First-principles data

We ran binary-encounter-Bethe (BEB) theory on G0W0 levels//ωB97X-D3(BJ) on gaseous Hf(OMe)4(OMe2) (name: (dimethyl ether)tetramethoxohafnium) (remark: not checked against measurements) and found that its electron-impact total ionization cross section (TICS) at 10 eV is 0.119 Å², its electron-impact total ionization cross section (TICS) at 12 eV is 1.50 Å², its electron-impact total ionization cross section (TICS) at 15 eV is 4.20 Å², its electron-impact total ionization cross section (TICS) at 20 eV is 11.1 Å², its electron-impact total ionization cross section (TICS) at 30 eV is 21.4 Å² and its electron-impact total ionization cross section (TICS) at 50 eV is 30.3 Å².
We ran binary-encounter-Bethe (BEB) theory on Hartree-Fock orbitals with an ωB97M-V threshold on gaseous RhS2 (name: rhodium disulfide) (remark: not checked against measurements; its ionization threshold is unsure; Hartree-Fock's electronic state differs from DFT's, so it's rougher; a ground state's spin is unsure; a species has a lower, rearranged form) and found that its electron-impact total ionization cross section (TICS) at 10 eV is 0.202 Å².
We ran binary-encounter-Bethe (BEB) theory on G0W0 levels//ωB97X-D3(BJ) on gaseous AlMe2I (name: iododimethylaluminium) (remark: not checked against measurements) and found that its electron-impact total ionization cross section (TICS) at 10 eV is 0.0954 Å², its electron-impact total ionization cross section (TICS) at 12 eV is 1.28 Å², its electron-impact total ionization cross section (TICS) at 15 eV is 3.52 Å², its electron-impact total ionization cross section (TICS) at 20 eV is 7.40 Å², its electron-impact total ionization cross section (TICS) at 30 eV is 12.1 Å² and its electron-impact total ionization cross section (TICS) at 50 eV is 15.1 Å².
We ran binary-encounter-Bethe (BEB) theory on G0W0 levels//ωB97X-D3(BJ) on gaseous MoCl4(PMe3)2 (name: tetrachlorobis(trimethylphosphine)molybdenum) (remark: not checked against measurements) and found that its electron-impact total ionization cross section (TICS) at 10 eV is 0.638 Å², its electron-impact total ionization cross section (TICS) at 12 eV is 2.97 Å², its electron-impact total ionization cross section (TICS) at 15 eV is 9.30 Å², its electron-impact total ionization cross section (TICS) at 20 eV is 21.0 Å², its electron-impact total ionization cross section (TICS) at 30 eV is 36.3 Å² and its electron-impact total ionization cross section (TICS) at 50 eV is 47.3 Å².
We ran binary-encounter-Bethe (BEB) theory on G0W0 levels//ωB97X-D3(BJ) on gaseous Mg(OH)(dmap) (name: (1-dimethylamino-2-propoxo)(hydroxo)magnesium) (remark: not checked against measurements) and found that its electron-impact total ionization cross section (TICS) at 10 eV is 0.168 Å², its electron-impact total ionization cross section (TICS) at 12 eV is 1.04 Å², its electron-impact total ionization cross section (TICS) at 15 eV is 3.13 Å², its electron-impact total ionization cross section (TICS) at 20 eV is 7.99 Å², its electron-impact total ionization cross section (TICS) at 30 eV is 15.2 Å² and its electron-impact total ionization cross section (TICS) at 50 eV is 21.5 Å².
We ran binary-encounter-Bethe (BEB) theory on G0W0 levels//ωB97X-D3(BJ) on gaseous IrF(NH2) (name: amidofluoroiridium) (remark: not checked against measurements; a ground state's spin is unsure) and found that its electron-impact total ionization cross section (TICS) at 10 eV is 0.225 Å², its electron-impact total ionization cross section (TICS) at 12 eV is 0.993 Å², its electron-impact total ionization cross section (TICS) at 15 eV is 2.27 Å², its electron-impact total ionization cross section (TICS) at 20 eV is 4.46 Å², its electron-impact total ionization cross section (TICS) at 30 eV is 7.47 Å² and its electron-impact total ionization cross section (TICS) at 50 eV is 9.97 Å².
When gaseous NbCl3 (name: niobium trichloride) is calculated with binary-encounter-Bethe (BEB) theory on G0W0 levels//ωB97X-D3(BJ) (remark: not checked against measurements), the electron-impact total ionization cross section (TICS) at 10 eV is 0.209 Å², the electron-impact total ionization cross section (TICS) at 12 eV is 0.531 Å², the electron-impact total ionization cross section (TICS) at 15 eV is 2.60 Å², the electron-impact total ionization cross section (TICS) at 20 eV is 6.45 Å², the electron-impact total ionization cross section (TICS) at 30 eV is 11.2 Å² and the electron-impact total ionization cross section (TICS) at 50 eV is 14.6 Å².
We ran binary-encounter-Bethe (BEB) theory on G0W0 levels//ωB97X-D3(BJ) on gaseous SnH3(NH2) (name: amidotrihydridotin) (remark: not checked against measurements) and found that its electron-impact total ionization cross section (TICS) at 10 eV is 0.0270 Å², its electron-impact total ionization cross section (TICS) at 12 eV is 0.298 Å², its electron-impact total ionization cross section (TICS) at 15 eV is 1.55 Å², its electron-impact total ionization cross section (TICS) at 20 eV is 3.60 Å², its electron-impact total ionization cross section (TICS) at 30 eV is 6.25 Å² and its electron-impact total ionization cross section (TICS) at 50 eV is 8.00 Å².